Relaxed structures from a DFT study of S substituting for Al at the Σ3 (111)[1-10] symmetric tilt grain boundary in CsCl-type RuAl

They can include metastable forms and reference structures, such as a clean host or a free molecule. Learned potentials proposed many of the starting structures, and made any amorphous part.

A slab (55 Al, 56 Ru and 1 S atoms, net moment 3.7 μB), relaxed in r2SCAN with the first 20 atoms held:
112
Lattice="8.4373 0 0 4.2186 7.3069 0 0 0 36.33" pbc="T T F"
Al 2.105 2.441 15.773
Al 6.323 2.441 15.773
Al 4.214 6.095 15.773
Al 8.433 6.095 15.773
Ru 2.105 0.006 16.574
Ru 6.323 0.006 16.574
Ru 4.214 3.659 16.574
Ru 8.433 3.659 16.574
Al 4.214 1.224 17.731
Al 8.433 1.224 17.731
Al 6.323 4.877 17.731
Al 10.542 4.877 17.731
Ru 2.105 0.006 18.892
Ru 6.323 0.006 18.892
Ru 4.214 3.659 18.892
Ru 8.433 3.659 18.892
Al 2.105 2.441 19.678
Al 6.323 2.441 19.678
Al 4.214 6.095 19.678
Al 8.433 6.095 19.678
S 2.882 1.992 5.74
Ru 4.19 3.775 6.45
Ru 6.211 7.275 6.45
Ru 8.488 3.63 6.571
Al 6.364 4.853 7.183
Ru 4.357 1.141 7.265
Al 8.323 1.148 7.252
Al 10.554 5.011 7.254
Ru 2.1 2.445 7.879
Ru 6.306 2.455 7.961
Ru 4.278 6.06 7.952
Ru 8.412 6.103 7.962
Al 10.577 7.293 8.853
Al 2.079 0.03 8.951
Al 4.181 3.672 8.951
Al 8.444 3.653 9.024
Ru 4.223 1.219 9.739
Ru 8.424 1.225 9.762
Ru 6.321 4.88 9.763
Ru 10.537 4.885 9.762
Al 2.1 2.444 10.641
Al 6.335 2.457 10.637
Al 4.204 6.101 10.633
Al 8.425 6.077 10.638
Ru 6.292 0.024 11.438
Ru 2.124 0.015 11.468
Ru 4.215 3.638 11.468
Ru 8.433 3.659 11.505
Al 4.214 1.224 12.434
Al 8.428 1.215 12.379
Al 6.319 4.88 12.377
Al 10.548 4.886 12.379
Ru 2.099 2.445 13.244
Ru 6.326 2.445 13.248
Ru 4.212 6.096 13.233
Ru 8.431 6.091 13.248
Al 2.102 0.006 13.975
Al 6.324 0.005 13.961
Al 4.213 3.661 13.975
Al 8.433 3.659 13.992
Ru 4.215 1.223 15.118
Ru 8.432 1.22 15.111
Ru 6.319 4.88 15.111
Ru 10.545 4.88 15.111
Ru 4.214 1.224 20.355
Ru 8.432 1.224 20.354
Ru 6.324 4.877 20.354
Ru 10.542 4.878 20.354
Al 2.105 0.005 21.484
Al 6.323 0.005 21.485
Al 4.214 3.659 21.484
Al 8.433 3.659 21.483
Ru 2.105 2.441 22.214
Ru 6.324 2.441 22.214
Ru 4.214 6.095 22.214
Ru 8.433 6.095 22.214
Al 4.214 1.224 23.081
Al 8.433 1.224 23.08
Al 6.324 4.877 23.081
Al 10.542 4.877 23.08
Ru 2.105 0.006 23.98
Ru 6.323 0.006 23.981
Ru 4.214 3.659 23.98
Ru 8.433 3.659 23.98
Al 2.105 2.441 24.809
Al 6.324 2.441 24.809
Al 4.214 6.094 24.809
Al 8.433 6.094 24.809
Ru 4.214 1.222 25.696
Ru 8.433 1.222 25.696
Ru 6.323 4.876 25.696
Ru 10.542 4.876 25.696
Al 2.105 0.004 26.571
Al 6.323 0.004 26.571
Al 4.214 3.658 26.571
Al 8.433 3.658 26.571
Ru 2.105 2.44 27.387
Ru 6.323 2.44 27.387
Ru 4.214 6.093 27.387
Ru 8.433 6.093 27.387
Al 4.214 1.222 28.25
Al 8.433 1.222 28.251
Al 6.323 4.876 28.251
Al 10.542 4.876 28.251
Ru 2.105 0.004 29.177
Ru 6.323 0.004 29.178
Ru 4.214 3.658 29.177
Ru 8.433 3.658 29.177
Al 2.105 2.438 29.837
Al 6.324 2.438 29.837
Al 4.214 6.092 29.837
Al 8.433 6.092 29.837

A slab (56 Al and 56 Ru atoms, net moment 3.9 μB), relaxed in r2SCAN with the first 20 atoms held:
112
Lattice="8.4373 0 0 4.2186 7.3069 0 0 0 36.33" pbc="T T F"
Al 2.105 2.441 15.773
Al 6.323 2.441 15.773
Al 4.214 6.095 15.773
Al 8.433 6.095 15.773
Ru 2.105 0.006 16.574
Ru 6.323 0.006 16.574
Ru 4.214 3.659 16.574
Ru 8.433 3.659 16.574
Al 4.214 1.224 17.731
Al 8.433 1.224 17.731
Al 6.323 4.877 17.731
Al 10.542 4.877 17.731
Ru 2.105 0.006 18.892
Ru 6.323 0.006 18.892
Ru 4.214 3.659 18.892
Ru 8.433 3.659 18.892
Al 2.105 2.441 19.678
Al 6.323 2.441 19.678
Al 4.214 6.095 19.678
Al 8.433 6.095 19.678
Al 2.18 2.397 5.662
Ru 8.508 3.616 6.474
Ru 4.204 3.701 6.457
Ru 6.284 7.299 6.459
Al 8.435 1.233 7.243
Al 6.375 4.847 7.175
Al 10.535 4.871 7.244
Ru 4.184 1.243 7.281
Ru 6.307 2.429 7.94
Ru 4.261 6.068 7.94
Ru 8.435 6.116 7.94
Ru 2.126 2.43 8.128
Al 10.574 7.295 8.798
Al 2.094 0.003 8.964
Al 4.212 3.671 8.963
Al 8.425 3.665 8.97
Ru 4.253 1.202 9.767
Ru 8.414 1.214 9.768
Ru 6.322 4.878 9.751
Ru 10.543 4.899 9.768
Al 6.338 2.463 10.625
Al 4.218 6.094 10.629
Al 8.422 6.071 10.624
Al 2.099 2.444 10.675
Ru 6.295 0.022 11.426
Ru 2.122 0.007 11.478
Ru 4.221 3.643 11.478
Ru 8.431 3.661 11.49
Al 4.213 1.225 12.441
Al 8.429 1.218 12.381
Al 6.323 4.877 12.371
Al 10.546 4.883 12.382
Ru 2.101 2.443 13.248
Ru 6.327 2.443 13.245
Ru 4.211 6.097 13.234
Ru 8.432 6.091 13.245
Al 2.102 0.003 13.98
Al 6.325 0.005 13.959
Al 4.215 3.663 13.98
Al 8.432 3.659 13.985
Ru 4.217 1.222 15.116
Ru 8.431 1.222 15.109
Ru 6.322 4.879 15.107
Ru 10.543 4.88 15.109
Ru 4.214 1.224 20.355
Ru 8.432 1.224 20.354
Ru 6.324 4.877 20.354
Ru 10.542 4.878 20.354
Al 2.105 0.005 21.483
Al 6.323 0.005 21.485
Al 4.214 3.659 21.483
Al 8.433 3.659 21.483
Ru 2.105 2.441 22.214
Ru 6.323 2.442 22.214
Ru 4.214 6.095 22.214
Ru 8.433 6.095 22.214
Al 4.214 1.224 23.08
Al 8.433 1.224 23.08
Al 6.323 4.877 23.08
Al 10.542 4.877 23.08
Ru 2.105 0.006 23.98
Ru 6.323 0.006 23.981
Ru 4.214 3.659 23.98
Ru 8.433 3.659 23.98
Al 2.105 2.441 24.809
Al 6.323 2.441 24.809
Al 4.214 6.094 24.809
Al 8.433 6.094 24.809
Ru 4.214 1.222 25.696
Ru 8.433 1.222 25.696
Ru 6.323 4.876 25.696
Ru 10.542 4.876 25.696
Al 2.105 0.004 26.571
Al 6.323 0.004 26.571
Al 4.214 3.658 26.571
Al 8.433 3.658 26.571
Ru 2.105 2.44 27.387
Ru 6.323 2.44 27.387
Ru 4.214 6.093 27.387
Ru 8.433 6.093 27.387
Al 4.214 1.222 28.25
Al 8.433 1.222 28.251
Al 6.323 4.876 28.251
Al 10.542 4.876 28.25
Ru 2.105 0.004 29.177
Ru 6.323 0.004 29.178
Ru 4.214 3.658 29.177
Ru 8.433 3.658 29.177
Al 2.105 2.438 29.837
Al 6.323 2.438 29.837
Al 4.214 6.092 29.837
Al 8.433 6.091 29.837
